r²SCAN run on Mn7Al17O32 (space group P-43m) finished: theoretical density = 4.11 g/cm3, formation energy with respect to competing phases = 44 meV per atom, cohesive energy of the solid = 6.05 eV/atom, DOS(E_F) = 0.13 per eV per atom
r²SCAN+rVV10 run on trigonal Ba2Sr4Cd3Mo3O18 (space group #147) finished: formation enthalpy = -2.57 eV/atom
r²SCAN run on tetragonal MgCdS2 (space group #115) finished: theoretical density = 3.49 g/cm3, formation energy with respect to competing phases = 16 meV per atom, cohesive energy of the solid = 3.39 eV/atom
HSE06 run on tetragonal LiMn14S14I (space group #82) finished: theoretical density = 3.30 g/cm3, formation energy with respect to competing phases = 39 meV per atom